[r2SCAN+rVV10//rev-vdW-DF2] SiI2 adsorbed on Cu(111) (remark: the same calculation in rev-vdW-DF2 missed its lab check; some starts fell apart, so it may be short-lived): chemisorption or physisorption energy (negative if bound) = -2.82 eV, reaction energy to form it from the gases HI, SiH₄ and H₂ = -2.64 eV
[PBEsol on rescaled r2SCAN geometries] an extra F atom in amorphous WSi2, in one cell, at the highest saddle of the easiest endless path, with nearby atoms Si 1.70, W 2.15, Si 2.49 Å away, without zero-point energy (remark: not checked against measurements; an unconverged hop may be higher; for H in metallic glasses such barriers are mostly above the measured ones; a learned potential made the glass): E_a,perm (per atom, vs. F₂ gas) = -0.12 eV